Calculated properties

r2SCAN run on Fe3Co8Ga5 [R-3m, rhombohedral] finished: formation energy = -0.23 eV per atom
r2SCAN run on AgPt2S4 [P2/m] finished: splitting of the top two valence bands = 0.54 eV
r2SCAN run on Tl2ScInO6 [R3] finished: r2SCAN band gap without spin-orbit coupling = 1.28 eV
r2SCAN run on Ti2Pt3Al [Cmmm, orthorhombic] finished: compression modulus = 197 GPa
r2SCAN run on ScHf2AuN [P4/mmm, tetragonal] finished: plasma frequency = 3.32 eV, square root of the mean-square Fermi velocity = 4.76 ×10⁵ m/s, ρ·λ = 22.4 ×10⁻¹⁶ Ω m², min. plasma freq. = 2.57 eV, highest plasma frequency ω_p in any direction = 3.64 eV, resistivity × MFP along the best axis = 18.9 ×10⁻¹⁶ Ω m²
r2SCAN+U+rVV10 run on Sn2MoF8 [P-1, triclinic] finished: Mo–F nearest-neighbor distance = 1.93 Å, Sn–F nearest-neighbor distance = 2.08 Å
r2SCAN run on TiRhCuZn [F-43m, cubic] finished: color coordinate L* = 77, a* = 2, CIE 1976 b* coordinate = 2, CIELAB chroma C* = 3
r2SCAN+U+rVV10 run on FeNF2 [C2/m, monoclinic] finished: in-plane hole effective mass = 11 m0, hole DOS mass m_dh = 14 m0, effective density of states at the valence band edge at 300 K = 1.3e+21 cm^-3, energy separation to the next valence band of the same spin = 0.03 eV, energy offset to the valence-band maximum of the other spin channel = 1.56 eV
r2SCAN run on Ca3P2F [C2/c, monoclinic] finished: shear modulus = 25.0 GPa, Young's modulus = 63.3 GPa, transverse contraction ratio = 0.27, density ρ = 2.50 g cm⁻³, K = 45.0 GPa, elastic anisotropy (universal index) = 1.3
r2SCAN run on Ta3Cr2Ru [P4/mmm] finished: partial DOS of Ta 5d states at E_F per eV and Ta atom = 0.24, partial DOS of Cr 3d states at E_F per eV and Cr atom = 0.61, partial DOS of Ru 4d states at E_F per eV and Ru atom = 0.24
r2SCAN run on HfPt4Cu3 [I4/mmm, tetragonal] finished: Im ε_inter at ħω = 0.5 eV = 54, Im ε_inter at ħω = 0.75 eV = 76, Im ε_inter at ħω = 1 eV = 47, Im ε_inter at ħω = 1.25 eV = 30, Im ε_inter at ħω = 1.5 eV = 23, Im ε_inter at ħω = 2 eV = 22
r2SCAN run on PrMo2Si2C [P4/mmm] (remark: metallic, and in good metals electrons carry most of the heat) finished: carrier thermal conductivity LσT at 300 K calculated with PBEsol = 18 W/(m·K), K/G = 1.74, compressional wave velocity = 6.78 km/s, transverse acoustic velocity = 3.87 km/s, average acoustic velocity = 4.30 km/s, Debye characteristic temperature = 506 K, minimal lattice thermal conductivity (k_min) = 1.3 W/(m·K)
r2SCAN+rVV10 run on Nb2VTe2Se4 [P3m1, trigonal] finished: magnetic moment per atom = 0.08 μB per atom
r2SCAN run on GaSbF6 [C2/m, monoclinic] finished: computed E_gap = 4.12 eV
r2SCAN run on La2CoCuN [P4/mmm, tetragonal] finished: bulk resistivity times mean free path along the axis where the product is largest = 22.4 ×10⁻¹⁶ Ω m²
r2SCAN run on YScNi2Zn [Imm2] finished: volume-specific absorption cross-section σ_abs/V of a small sphere in H₂O (400–700 nm) = 16 μm²/μm³, volume-specific absorption cross-section σ_abs/V of a small sphere in H₂O (700–1350 nm) = 5.7 μm²/μm³